WC gives a nanosheet of ordered InCl0.5Br0.5 (isotropic in-plane strain of +3%) a hole mass (harmonic mean over directions) of 0.599 m_e.
DFT-PBE predicts that CuSbF4 (R-3m) (remark: doubtful) has a hole mass (harmonic mean over directions) of 6.946 m_e.
DFT-PBEsol gives HfSnS4 (P-3m1) (at 2 GPa) a hole mass (harmonic mean over directions) of 0.548 m_e.
DFT (LDA) gives As5P3O12 (P1) (remark: doubtful) a hole mass (harmonic mean over directions) of 3.979 m_e.
DFT (LDA) predicts that Al6PAs3Sb2 (P3m1) has a hole mass (harmonic mean over directions) of 0.253 m_e.
DFT-PBE gives ordered CuAl0.5Ga0.5O2 (P-3m1) (under biaxial strain of -0.8% in the (10-10) plane) (remark: doubtful) a hole mass (harmonic mean over directions) of 6.475 m_e.
DFT-PBEsol gives baddeleyite-type titanium(IV) oxide (P21/c) (remark: doubtful) a hole mass (harmonic mean over directions) of 2.491 m_e. In experiments on TiO2 (anatase, I41/amd), the hole mass is 0.8 m_e.
DFT (LDA) gives ordered ZrS0.25Se1.75 (C2) (remark: doubtful) a hole mass (harmonic mean over directions) of 1.174 m_e.
PW91 gives Ba2HfPbO6 (P4/mmm) (remark: doubtful) a hole mass (harmonic mean over directions) of 1.092 m_e.
GFN1-xTB (tight binding) predicts that ordered W0.5Mo0.5S2 (Pm) has a hole mass (harmonic mean over directions) of 0.755 m_e.
DFT-r2SCAN gives ZrHf2N4 (R3m) a hole mass (harmonic mean over directions) of 0.635 m_e.
PBE+SOC gives B3 aluminum monophosphide (at the lattice parameters of GaP) a hole mass (harmonic mean over directions) of 0.347 m_e.
r2SCAN+D4 predicts that LiCH3S3 (Pna21) (remark: doubtful) has a hole mass (harmonic mean over directions) of 3.145 m_e.
DFT-PBE gives alpha-quartz silicon(IV) oxide (remark: doubtful) a hole mass (harmonic mean over directions) of 3.323 m_e.
DFT-PBE gives ilmenite-type zinc metagermanate (R-3) a hole mass (harmonic mean over directions) of 2.634 m_e.
DFT-PBEsol gives a nanosheet of Sn2GeSe6 (isotropic in-plane strain of +3%) a hole mass (harmonic mean over directions) of 0.352 m_e, an energy relative to the unstrained cell of 17.99 meV/atom and a mean in-plane stress, positive in tension of 2.258 N/m.
GLLB-SC gives ordered GeS0.5Se0.5 (P21/m) (ε = -2.4% along [100], all other strain components zero) (remark: doubtful) a hole mass (harmonic mean over directions) of 0.430 m_e.
r2SCAN+D4 predicts that bismuth selenide bromide (Pnma) has a hole mass (harmonic mean over directions) of 0.882 m_e.
DFT-PBE predicts that ordered AlP0.25As0.75 (Pmm2) (under biaxial strain of -1.6% in the (001) plane) has a hole mass (harmonic mean over directions) of 0.400 m_e.
rSCAN predicts that KInS2 (R-3m) (at the lattice parameters of KLuS2) has a hole mass (harmonic mean over directions) of 0.734 m_e.
DFT-PBE predicts that GeSiN2O (Cc) (under biaxial strain of +1.5% in the (100) plane) (remark: doubtful) has a hole mass (harmonic mean over directions) of 5.601 m_e.
GLLB-SC gives TiSi2C3 (P3m1) (-4.5% biaxial strain in the (0001) plane) a hole mass (harmonic mean over directions) of 0.795 m_e.
DFT-PBEsol predicts that PbMgSSe (R3m) has a hole mass (harmonic mean over directions) of 0.283 m_e.
DFT-PBE predicts that HgMg3S3Se (P3m1) has a hole mass (harmonic mean over directions) of 0.451 m_e, a shear modulus (Hill average) of 17.38 GPa, a Young's modulus (Hill average) of 46.83 GPa, an elastic constant C11 of 76.13 GPa and an elastic constant C12 of 42.80 GPa.